DFT results

| Crystal | Symmetry | System | Functional | Remark | Result |
|---|---|---|---|---|---|
| AlN(10-10), with one NH2 on each top Al and one H on each top N | - | band of the symmetric Hf-N stretch of NH2 bonded to Hf (one mode per cell) at the reacting site after the step N-H* + N-Hf(NH2)3* → (N)2Hf(NH2)2* + NH3 (earlier: HfCl4 binds at N-H and loses Cl as HCl, then NH3 replaces the grafted group's Cl with NH2, releasing HCl (three times)), 0.9 nm² cell | rev-vdW-DF2 | not checked against measurements; the product may have lower forms; less sure, as it couples to atoms that were held | infrared intensity (per cell, field normal to the surface) 35 km/mol |
| IrSi | Pnma | S migration by the interstitial mechanism, on the way S takes a site of Si and pushes that atom out, at the highest saddle for diffusion within the (100) plane, S next to 3 Si and 2 Ir, host Si displaced off the lattice sites | r2SCAN | - | Bader charge of S -0.90 e; Bader volume of S 15.1 Å³ |